First-principles data

crystal  space group  method  reflectivity at 450 nm [%]  reflectivity at 550 nm [%]  reflectivity at 633 nm [%]  reflectivity at 650 nm [%]
tetragonal WNi₅Cu₂  I4/mmm  r2SCAN  64  66  68  68
tetragonal BaZn₂Ge₂  P4/nmm  r2SCAN  55  51  46  45
tetragonal Y₂Ga₈Al  P4/mmm  r2SCAN  71  74  74  73
rhombohedral LaSc₂Ir₉  R-3m  r2SCAN  63  66  66  66
monoclinic La₈Ga₂Sn  C2/m  r2SCAN  62  62  63  63
monoclinic Sc₆Ge₂TeS₃  C2/m  r2SCAN  36  40  40  40
tetragonal Ti₃Co₂In  P4/mmm  r2SCAN  52  49  48  47
SrPdGeSi2  I4mm  r2SCAN  51  47  46  47
orthorhombic Mg₃AgGa₄  Immm  r2SCAN  77  75  78  78
MgZrCuAg  F-43m  r2SCAN  44  51  46  46
orthorhombic Zr₄CuO₂  Cmcm  r2SCAN  52  55  55  55
hexagonal Sc₃Zr₃FeSb₂  P-62m  r2SCAN  44  49  51  51
orthorhombic YAl  Cmcm  r2SCAN  41  43  47  48
monoclinic Y₆SiS₅  C2/m  r2SCAN  21  19  22  34
orthorhombic Ba₅CaMg₆  Immm  r2SCAN  54  56  53  52
NbRhZn  P-62m  r2SCAN  53  58  59  59
tetragonal ThV₂Si₂C  P4/mmm  r2SCAN  46  44  45  46
rhombohedral Ag₆In  R-3  r2SCAN  63  85  89  90
Y6AuP2Se3  C2/m  r2SCAN  24  21  28  31
cubic CrMn₂Zn  Fm-3m  r2SCAN  42  39  30  34
tetragonal Ni₈Al  I4/mmm  r2SCAN  62  66  65  65
YZr2Ag  P4mm  r2SCAN  53  58  64  65
orthorhombic Zr₂Mn₂In  Cmmm  r2SCAN  52  54  56  57
cubic SrCu₄Sn₁₂  Im-3  r2SCAN  70  75  76  77